First-principles data

Calculations on gaseous Ti2(C6H15NSi)2(NMe2)4 in the saturated vapor over solid Ti2(C6H15NSi)2(NMe2)4 (C6H15NSi has SMILES CC[Si]([N-2])(CC)CC) (molecular crystal, space group P21/c, 2 formula units per primitive cell) with PBE0-D4//rev-vdW-DF2 (remark: the same calculation in rev-vdW-DF2 missed its lab check on differences between like compounds; melting and decomposition are ignored; this method overstates metal-organics' vapor pressures, on average over tenfold) yield a mole fraction (at the temperature where the vapor pressure is 1 Torr) of 1.
With HSE06-D3(BJ)//r2SCAN+rVV10, we obtain for the reaction aniline → NHPh* + H* (by N-H scission) on bare amorphous HfO$_{2}$ substrate (1.19 nm² periodic slab model) (remark: not checked against measurements; one patch of a glass that a learned potential made) a reaction energy (from the separated reactants to the adsorbed products, with the surface annealed) of -2.17 eV.
With HSE06, we obtain for a Mo interstitial defect in 4H-silicon carbide (4H, neutral charge state) (remark: from a small supercell, whose images affect the defect strongly) a distance from Mo to Si (the 3 nearest Si) of 2.18 Å, a stretching force constant between Mo and Si (the 3 nearest Si) of 18.4 eV/Å², a distance from Mo to C (the 3 nearest C) of 2.19 Å, a stretching force constant between Mo and C (the 3 nearest C) of 15.0 eV/Å², a distance from Mo to C (the 4th to 6th nearest C) of 2.30 Å and a stretching force constant between Mo and C (the 4th to 6th nearest C) of 7.6 eV/Å².
With harmonic transition-state theory on RPBE//rev-vdW-DF2, we obtain for the elementary step CHNC(CH3)NC* + * → CNC(CH3)NC* + H* on Ru(0001) a log10 of the forward rate constant in s⁻¹ (200 °C) of 8.1, a log10 of the forward rate constant in s⁻¹ (300 °C) of 8.9, a log10 of the forward rate constant in s⁻¹ (400 °C) of 9.6 and a log10 of the backward rate constant in s⁻¹ (300 °C, per site at unit coverages) of 4.0.
Calculations on the band of the antisymmetric N-H stretch of NH2 bonded to Hf and Si (mixed with the N-H stretch of weakly hydrogen-bonded NH bonded to two Si; one mode per cell) at the reacting site after the step N-H* + Hf(NEtMe)4 → N-Hf(NEtMe)3* + HNEtMe on (0001) surface of β-Si$_{3}$N$_{4}$ bearing 6.0 NH$_{2}$ and 6.0 NH per square nanometer (slab model with a cell area of 1.5 nm²) with PBEsol (remark: such values missed their lab check in r2SCAN+rVV10; the product may have lower forms) yield a harmonic wavenumber of 3431 cm-1.
Calculations on the dissociative attachment process e + SnOBr$_{2}$ → O⁻ + SnBr$_{2}$ in the gas phase with ωB97M-V//ωB97X-D3(BJ) (remark: not checked against measurements) yield a thermochemical threshold energy at 0 K of 0.82 eV.
Calculations on a Cl atom (in ClHf; bonded to Hf) of the adsorbed product of the step O-H* + (O)2HfCl2* → (O)3HfCl* + HCl (earlier: HfCl4 binds at O-H and loses Cl as HCl, then the grafted group loses Cl as HCl to another O-H) on non-crystalline SiO$_{2}$ carrying 4.1 OH per nm² of surface (surface coverage 0.69 nm⁻²) with r2SCAN on r2SCAN+rVV10 geometries (remark: one small patch, and a learned potential made the glass; the surface is metastable, as it has a lower form; the product may have lower forms) yield a Bader charge of Cl (ground state) of -0.63 e, a Bader charge of Cl (with the core hole, counting its charge) of 0.12 e and an adsorbate's gain of Bader electrons with the core hole (which overstates the charge transfer) of 0.26.
Calculations on Cu self-diffusion along the Σ13 (431)[-111] symmetric tilt grain boundary in fcc Cu with PBEsol (remark: the same calculation in r2SCAN missed its lab check) yield a migration barrier of the Cu vacancy (along [-111]) of 1.00 eV, a migration barrier of the Cu vacancy (along [2-57]) of 1.00 eV, a migration barrier of the Cu self-interstitial (along [-111]) of 1.06 eV and a migration barrier of the Cu self-interstitial (along [2-57]) of 1.06 eV.
With transition-state theory on ωB97M-V//r2SCAN+rVV10, we obtain for the reaction Si-H* + aniline → Si-NHPh* + H2 on Si(100)-(2×1), with one H on each dimer atom (1.18 nm² cell, gas at 10 Pa) (remark: r2SCAN+rVV10 missed its lab check on sticking probabilities; a lower path may exist; with estimated vibrations) a log10 of the rate constant of the reaction from the adsorbed state in s⁻¹ (250 °C) of -5.6.
Calculations on rock-salt MgO ((001) film at 0% biaxial strain, space group Fm-3m) with LDA (remark: not checked against measurements) yield a computed band gap of 5.05 eV.
Calculations on an In atom (neighbours O at 2.08, 2.10, 2.14, 2.17 and 2.20 Å; nearest metal Ga at 3.04 Å; 5.9 Å from the defect) at an O vacancy holding one H (charge 0; as H on metal; the missing O was bonded to 1 In, 1 Ga and 1 Zn; nearest metals Ga at 1.8 Å, In at 2.0 Å, Zn at 2.5 Å, Zn at 2.8 Å and Ga at 3.6 Å) in InGaZnO$_{4}$ in the amorphous state with r²SCAN (remark: not checked against measurements; a learned potential made the glass; it may ionize in a larger cell; this method's Ga and In couplings were 30 to 70% too small in two measured radicals; the isotropic part lacks core polarization; this form is never the stable one in HSE06) yield an isotropic ¹¹⁵In hyperfine coupling of 116 MHz, a principal ¹¹⁵In hyperfine value (smallest in size) of 115 MHz, a principal ¹¹⁵In hyperfine value (middle in size) of 115 MHz and a principal ¹¹⁵In hyperfine value (largest in size) of 119 MHz.
Calculations on an O atom (bonded to 1 In, 1 Ga and 1 Zn; 3.25 Å from the defect) at interstitial H (charge -1; as H on metal; nearest metals Zn at 1.7 Å, Zn at 1.7 Å, Ga at 2.6 Å, Zn at 2.7 Å and Ga at 3.0 Å) in amorphous In-Ga-Zn oxide (In:Ga:Zn = 1:3:6) with r²SCAN (remark: not checked against measurements; a learned potential made the glass; usually not the lowest form at this charge; without the cell's charged background, about 0.2 eV higher per unit of positive charge; with the core hole its sign may differ) yield an initial-state O 1s binding-energy shift (relative to its element's mean in the defect-free film) of -0.25 eV and an initial-state O 1s binding-energy shift (relative to the same atom without the defect) of -0.04 eV.
Calculations on dissociative electron attachment to gas-phase VOF$_{3}$ yielding VOF$_{2}$⁻ + F with r2SCAN-D4//ωB97X-D3(BJ) (remark: not checked against measurements) yield a thermochemical threshold energy at 0 K of 3.43 eV.
Calculations on SnTaS$_{2}$ (P6$_{3}$/mmc) (r2SCAN-relaxed structure) with PBEsol + Boltzmann transport with a constant mean free path (remark: the same calculation in r2SCAN missed its lab check; may not be converged; so anisotropic that a polycrystal's value can lie far from the mean) yield an ordinary weak-field Hall coefficient at 295 K (negative if electron-like) (field along a) of 8.79 ×10⁻¹⁰ m³/C, an ordinary weak-field Hall coefficient at 295 K (negative if electron-like) (field along c) of 4.45 ×10⁻¹⁰ m³/C and an ordinary weak-field Hall coefficient at 295 K (negative if electron-like) (averaged over directions) of 7.34 ×10⁻¹⁰ m³/C.
With HSE06, we obtain for interstitial H near the Si(001)/SiO$_{2}$ interface (bonded to 2 Si (charge +1) or 1 Si (charge -1), 7.1 Å into Si from interface 1) (remark: one site in one model; its depth differs with its charge; this method missed its lab check) an effective correlation energy U (charge 0) of -0.26 eV.
With rev-vdW-DF2, we obtain for the reaction of adsorbed H$_{2}$O with adsorbed O to form 2 adsorbed OH on the Al/Rh-terminated (110) surface of RhAl (remark: this method missed its lab check) an activation barrier from the separately adsorbed reactants of 0.31 eV.
Calculations on an O atom (bonded to 2 In and 1 Ga; 3.14 Å from the defect) at interstitial H (charge -1; as H on metal; nearest metals Zn at 1.6 Å, Zn at 1.7 Å, Ga at 3.1 Å, In at 3.3 Å and In at 3.3 Å) in a-InGaZnO (In:Ga:Zn = 3:1:2) with r²SCAN (remark: not checked against measurements; a learned potential made the glass; usually not the lowest form at this charge; without the cell's charged background, about 0.2 eV higher per unit of positive charge; with the core hole its sign may differ) yield an initial-state O 1s binding-energy shift (relative to its element's mean in the defect-free film) of -0.25 eV and an initial-state O 1s binding-energy shift (relative to the same atom without the defect) of 0.05 eV.
Calculations on an O atom (bonded to 4 In at 2.10 to 2.37 Å) in amorphous In2O3 (defect-free, quenched sample 3) with HSE06 on r2SCAN geometries (remark: such values missed their lab check; a learned potential made the glass) yield a quadrupole coupling C_Q of ¹⁷O of -3.21 MHz.
Calculations on molybdenum (Im$\bar{3}$m) (one-dimensional strain normal to (100), laterally clamped) with PBEsol yield a true tensile stress (at 1.2% tensile strain) of 5.76 GPa, a true tensile stress (at 3% tensile strain) of 13.5 GPa, a true tensile stress (at 6% tensile strain) of 24.4 GPa and a true tensile stress (at 9% tensile strain) of 32.8 GPa.
Calculations on the gas-phase ion-pair formation e⁻ + Ge(NMe2)3 → Ge(NMe2)2⁺ + NMe2⁻ + e⁻ with r2SCAN-D4//ωB97X-D3(BJ) (remark: not checked against measurements) yield a thermochemical threshold energy at 0 K of 7.75 eV.
With B3LYP-D4/C-PCM, we obtain for the first intermediate in the aqueous cleavage of the Si-O bond of Si(OH)3-OSi(OH)F2 (a cluster model of SiO2) by HF with H3O⁺ (3 further explicit waters, etchant at 1 mol/L, its parts already together, associative path; at this point: adduct) a Si-O distance (bond to the leaving group) of 1.659 Å, a Si-F distance (new bond) of 1.688 Å and an angle between the new bond and the bond to the leaving group of 94 degrees.
With RPBE//rev-vdW-DF2, we obtain for the reaction 3 Rh(CH2CHCH2)(CO)2(g) + 8 SiH2I2(g) → Rh3Si4(s) + 4 SiI4(g) + 3 CH3CHCH2(g) + 6 CO(g) + 13/2 H2(g) (remark: this method missed its lab check, putting depositions too far uphill) an electronic reaction energy of -2.04 eV, a reaction free energy with each gas at 1 bar (200 °C) of -6.62 eV, a reaction free energy with each gas at 1 bar (300 °C) of -7.52 eV and a reaction free energy with each gas at 1 bar (400 °C) of -8.42 eV.
Calculations on wurtzite GaN doped with 41.7% Lu on the cation sites (zero stress, single Ga$_{28}$Lu$_{20}$N$_{48}$ SQS, homogeneous polarization switching via the nonpolar h-BN-like phase) with r²SCAN (remark: not checked against measurements) yield a switching barrier of 186.6 meV per formula unit, an energy of the reversed state relative to the start, with the dopants left in place of -4.0 meV per formula unit and a spontaneous polarization (half the charge switched along c) of 106.4 μC/cm².
With B2GP-PLYP-D3(BJ)//ωB97X-D3(BJ), we obtain for dissociative electron attachment to gas-phase C$_{2}$F$_{5}$COF yielding CF$_{3}$CF$_{2}$CO⁻ + F (parent molecule: pentafluoropropionyl fluoride) (remark: not checked against measurements) a thermochemical threshold energy at 0 K of 3.31 eV.